Computed values

| formula | space group | case | theory | remark | result |
|---|---|---|---|---|---|
| Mg3Y6Cu2Ni | Cmmm | +1% isotropic strain within the (010) plane | DFT (PBEsol) | - | minimum optical phonon frequency ω_min at the Γ point (imaginary modes negative) 56.76 cm-1 |
| Ir2RhPt | I-4m2 | - | DFT (PBEsol) | - | V/N 14.1 Å^3/atom |
| CaAg2Au3 | R3m | - | PET-OMAD-S (machine-learned potential) | - | heat of formation -0.36 eV atom⁻¹ |
| Ti4GaC2Se | P-6m2 | - | HSE12 | - | calculated energy band gap 0.00 eV |
| BaSrCuAg | F-43m | - | HISS | - | calculated energy band gap 0.00 eV |
| Na2LiInCl6 | R3 | - | TASK | doubtful | directionally averaged hole effective mass (harmonic mean) 5.014 m_0 |
| Rh2Cu3 | I4/mmm | - | PET-OMat-S (machine-learned potential) | - | V/N 12.9 Å^3/atom |
| SnGe2N4 | Imma | - | DFT (PBEsol) | - | longitudinal sound velocity v_l (polycrystalline) 7.536 km s⁻¹; shear sound speed (polycrystalline) 4.486 km s⁻¹; Debye temperature (elastic) 664.0 K |
| Ti10PbSi | C2/m | - | HSE12s | - | calculated energy band gap 0.00 eV |
| CoSc3N | Pm-3m | - | WC | doubtful: it includes the strain energy of another functional's geometry | heat of formation -0.86 eV atom⁻¹ |
| Zr2AlC | R3m | - | optB88-vdW | doubtful: it includes the strain energy of another functional's geometry | heat of formation -0.76 eV atom⁻¹ |
| In3Ga2P2As3 | C2 | - | B1WC | - | calculated minimum direct band gap 1.074 eV |